First-principles data

According to PBEsol, Cr3BO6 (space group Pnma) (temperature: 300) has a τ_4ph⁻¹/τ_tot⁻¹ of heat-carrying modes (300 K, BTE, PBEsol) of 4.8 % and a MFP above which phonons contribute half of κ_L at 300 K from the Boltzmann transport equation with PBEsol of 129.9 nm. According to r2SCAN+rVV10, orthorhombic Dy₂ZrS₅ (space group Pnma) has a density of 5.97 g/cm3 and an energy above the convex hull of competing phases of -30 meV/atom.